Computed values

Compound, Space group, Functional, Remark, Top optical phonon [cm⁻¹]
RuTaN, P4/nmm, GGA-PBEsol, without LO-TO splitting, 583
half-Heusler RuTaSb, -, LDA, without LO-TO splitting, 239